DFT results

According to DFT-r2SCAN, an Co atom dissolved interstitially in amorphous HfSiO₄ (0 charge state, average over supercells) (remark: a learned potential made the glass; charge or spin leaves the guest in some cells; an electronic state is unsure) has a Bader charge of Co (at the transition state of migration) of 0.79 e, a net spin moment (at the transition state of migration) of 1 μB, a distance from Co to its nearest atom (at the transition state of migration) of 1.97 Å and a strain energy of the glass (at the transition state of migration) of 1.65 eV.
According to DFT-r2SCAN, cobalt incorporated on the niobium sublattice (Co_Nb) in niobium diboride (space group #191) has a Bader charge of Co of 0.27 e, a magnetic moment of Co of 0.0 μB, a relaxation volume of -1.5 Å³ and a shortest Co-B distance of 2.04 Å.
At the DFT-r2SCAN level, cobalt diffusion by exchange with a vacancy in diniobium nitride (space group #162) (substitutional on the Nb site, paired with V_Nb) shows a Bader charge of Co (in the lowest state) of 0.20 e, a magnetic moment of Co (in the lowest state) of 1.62 μB, a relaxation volume (in the lowest state) of -8.5 Å³ and a shortest Co-N distance (in the lowest state) of 2.03 Å.
At the DFT-r2SCAN level, cobalt incorporated on the titanium sublattice (Co_Ti) in titanium aluminum carbide (Ti₂AlC) (space group #194) shows a Bader charge of Co of 0.15 e, a magnetic moment of Co of 1.39 μB, a relaxation volume of -6.7 Å³ and a shortest Co-C distance of 2.06 Å.
At the r²SCAN on r²SCAN+rVV10 geometries level, a surface Co atom (bonded to 9 Co, and to 2 C of the adsorbate; 0.1 Å above the adsorbate-free surface's top heavy atom; one of 2 alike) beside intact adsorbed pyrrole on adsorbate-free Co (0001) facet (areal coverage of 1.19 per square nanometer) shows a Bader charge of Co (ground state) of 0.06 e, a Bader charge of Co (with the core hole, counting its charge) of -0.02 e, a local spin moment of Co (ground state) of 1.46 μB and a local spin moment of Co (with the core hole) of 0.34 μB.
At the DFT-r2SCAN level, Co migration by the interstitial mechanism in MoN (space group Pnma) (axes b < c < a) shows a Bader charge of Co (at the transition state) of 0.04 e, a magnetic moment of Co (at the transition state) of 0.0 μB, a relaxation volume (at the transition state) of 17.0 Å³, a shortest Co-N distance (at the transition state) of 1.67 Å and a shortest Co-Mo distance (at the transition state) of 2.11 Å.
According to r²SCAN on r²SCAN+rVV10 geometries, a Co atom (bonded to 7 C, and to Si of the surface) of intact adsorbed CoCp(CO)2 on bare CoSi₂(111) slab whose topmost trilayer is Si–Co–Si (areal coverage of 0.91 per square nanometer) (remark: partly dissociated, with a bond stretched by over 18%) has a Bader charge of Co (ground state) of 0.46 e, a Bader charge of Co (with the core hole, counting its charge) of 0.35 e and an adsorbate's gain of Bader electrons with the core hole (which overstates the charge transfer) of 0.98.
At the DFT-r2SCAN level, an extra Co atom in hydrogenated amorphous silicon carbonitride (SiCN:H) with 39% H (charge 0, mean over cells) (remark: the glass is a bond-switching model) shows a Bader charge of Co (at the transition state of migration) of 0.15 e, a net spin moment (at the transition state of migration) of 1.5 μB, a distance from Co to its nearest atom (at the transition state of migration) of 1.58 Å and a strain energy of the glass (at the transition state of migration) of 2.55 eV.
According to DFT-r2SCAN, cobalt diffusion by exchange with a vacancy in tantalum carbide (space group #225) (substitutional on the Ta site, paired with V_Ta) has a Bader charge of Co (at the transition state) of 0.61 e, a magnetic moment of Co (at the transition state) of 1.56 μB, a relaxation volume (at the transition state) of 3.4 Å³ and a shortest Co-C distance (at the transition state) of 1.97 Å.
At the DFT-r2SCAN level, Co_Cd at the (0001) I2 stacking fault in cadmium selenide (space group #186) (charge state 0) shows a Bader charge of Co (on the site nearest the fault plane) of 0.86 e, a distance from Co to its nearest atom (on the site nearest the fault plane) of 2.451 Å, a Bader charge of Co (far from the fault) of 0.86 e, a distance from Co to its nearest atom (far from the fault) of 2.452 Å and a relaxation volume (far from the fault) of -16.2 Å³.
According to DFT-r2SCAN, Co substituting for Al at the (110) antiphase boundary in Ir-Al compound IrAl (space group #221) (displacement vector 1/2[11̄1], after lateral displacement from the ideal structure) (remark: an electronic state is unsure; a structure wasn't relaxed in its final electronic state) has a Bader charge of Co (on the site nearest the fault plane) of 0.49 e, a distance from Co to its nearest atom (on the site nearest the fault plane) of 2.56 Å, a Bader charge of Co (far from the fault) of 0.53 e, a distance from Co to its nearest atom (far from the fault) of 2.609 Å and a relaxation volume (far from the fault) of -1.3 Å³.
According to r²SCAN+rVV10, lone cobalt atom on a free-standing one-layer GaSe membrane with one missing Se atom in the top face (binding site reached from above the sheet) has a Bader charge of Co of -0.08 e, a Hirshfeld moment of Co of 1.48 μB, a net spin moment of 1 μB and a shortest Co-Ga distance of 2.36 Å.
At the r²SCAN on r²SCAN+rVV10 geometries level, a Co atom (bonded to 7 C, and to 4 Mo of the surface) of intact adsorbed CoCp2 on adsorbate-free Mo (110) facet (areal coverage of 0.89 per square nanometer) (remark: partly dissociated, with a bond stretched by over 18%) shows a Bader charge of Co (ground state) of 0.19 e, a Bader charge of Co (with the core hole, counting its charge) of 0.14 e and an adsorbate's gain of Bader electrons with the core hole (which overstates the charge transfer) of 0.92.
At the DFT-r2SCAN level, cobalt diffusion by exchange with a vacancy in tungsten disilicide (space group #139) (substitutional on the Si site, paired with V_Si) shows a Bader charge of Co (at the transition state) of -0.07 e, a magnetic moment of Co (at the transition state) of 1.75 μB, a relaxation volume (at the transition state) of 1.0 Å³, a shortest Co-Si distance (at the transition state) of 2.30 Å and a shortest Co-W distance (at the transition state) of 2.54 Å.
At the DFT-r2SCAN level, an Co atom dissolved interstitially in amorphous GeSe₂ (in the 0 charge state, mean over the most stable site of each cell) (remark: a learned potential made the glass; the guest binds to a flaw of the glass in some cells) shows a Bader charge of Co of 0.54 e and a net spin moment of 1.7 μB.
At the r²SCAN+rVV10 level, one Co atom on free-standing pristine monolayer 1H-WSe2, at 2% biaxial tension (where it lands) shows a Bader charge of Co of 0.35 e, a Hirshfeld moment of Co of 1.21 μB, a net spin moment of 1 μB, a shortest Co-Se distance of 2.23 Å and a shortest Co-W distance of 2.54 Å.
At the r²SCAN+rVV10 level, a single Co atom on free-standing graphene with a single C vacancy (biaxial tension, 6%) (relaxed adsorption geometry) shows a Bader charge of Co of 0.72 e, a Hirshfeld moment of Co of 0.31 μB, a net spin moment of 1 μB and a shortest Co-C distance of 1.81 Å.
At the r²SCAN+rVV10 level, lone cobalt atom on a free-standing one-layer InSe membrane with one missing Se atom in the top face (binding site reached from above the sheet) shows a Bader charge of Co of 0.21 e, a Hirshfeld moment of Co of 1.57 μB, a net spin moment of 1 μB, a shortest Co-Se distance of 2.28 Å and a shortest Co-In distance of 2.60 Å.
At the r²SCAN on r²SCAN+rVV10 geometries level, a Co atom (bonded to 3 C and N, and to Si of the surface) of intact adsorbed Co(CO)3(NO) on bare Si(100), with buckled dimers (p(2×2)) (coverage 0.85 per nm²) shows a Bader charge of Co (ground state) of 0.58 e, a Bader charge of Co (with the core hole, counting its charge) of 0.42 e and an adsorbate's gain of Bader electrons with the core hole (which overstates the charge transfer) of 0.60.
According to r²SCAN on r²SCAN+rVV10 geometries, a Co atom (bonded to 10 C) of intact adsorbed CoCp2 on (2×2)-O/Ru(0001) (0.25 ML, hcp hollow) (areal coverage of 0.99 per square nanometer) has a Bader charge of Co (ground state) of 0.71 e, a Bader charge of Co (with the core hole, counting its charge) of 0.56 e and an adsorbate's gain of Bader electrons with the core hole (which overstates the charge transfer) of 1.12.
At the DFT-r2SCAN level, cobalt incorporated on the tungsten sublattice (Co_W) in ditungsten carbide (space group #162) shows a Bader charge of Co of 0.39 e, a magnetic moment of Co of 1.47 μB, a relaxation volume of -2.9 Å³ and a shortest Co-C distance of 2.05 Å.
According to r²SCAN+rVV10, a single Co atom on freestanding monolayer h-BN with a single B vacancy whose 3 rim atoms are exchanged for O (relaxed adsorption geometry) has a Bader charge of Co of 0.10 e, a Hirshfeld moment of Co of 2.79 μB, a net spin moment of 3 μB and a shortest Co-O distance of 2.25 Å.
According to DFT-r2SCAN, cobalt diffusion by exchange with a vacancy in divanadium nitride (space group #162) (on the V sublattice, in a pair with one V vacancy) has a Bader charge of Co (at the transition state) of 0.06 e, a magnetic moment of Co (at the transition state) of 1.15 μB, a relaxation volume (at the transition state) of -1.9 Å³, a shortest Co-N distance (at the transition state) of 1.93 Å and a shortest Co-V distance (at the transition state) of 2.34 Å.
According to r²SCAN+rVV10, lone cobalt atom on a free-standing one-layer 1T-SnS₂ membrane with one missing S atom in the top face (adatom binding site reached from the lower side) has a Bader charge of Co of 0.60 e, a Hirshfeld moment of Co of 1.71 μB, a net spin moment of 1 μB, a shortest Co-S distance of 2.15 Å and a shortest Co-Sn distance of 2.58 Å.